Calculations on the (110) facet of VCo4Al5 (P4/mmm) (5.9 Å film) with r2SCAN meta-GGA (remark: doubtful) yield an average nearest-neighbor distance of 2.439 angstrom, a film thickness t from the outermost nuclear positions of 4.098 angstrom and a shortest interatomic distance d_min of 2.391 angstrom.

Calculations on W substituting for Ti (site 1 of 2) in γ-Ti3O5 (C2/c) (4.17% W) with TM yield a DOS within ~0.4 eV of EF of 0.634 states/eV per atom.